DFT results

When Ho3GaO6 (Cmc21) is calculated with DFT (r2SCAN), the bulk over shear modulus is 2.22, the longitudinal sound speed is 5.50 km/s, the transverse sound speed is 2.92 km/s, the mean sound speed is 3.26 km/s, the Debye temperature is 413 K and the minimum lattice thermal conductivity is 1.1 W/(m K).
We ran r2SCAN+rVV10 on Ag$_{6}$TaVSe$_{8}$ (P$\bar{4}$m2, tetragonal) and found that its bulk over shear modulus is 2.79, its longitudinal sound speed is 2.54 km/s, its transverse sound speed is 1.25 km/s, its mean sound speed is 1.40 km/s, its Debye temperature is 136 K and its minimum lattice thermal conductivity is 0.30 W/(m K).